| Formula | Space group | Method | Volume [A^3/atom] |
|---|---|---|---|
| GaBiO$_{3}$ | No. 8 | MACE-MPA-0 (machine-learned potential) | 13.8 |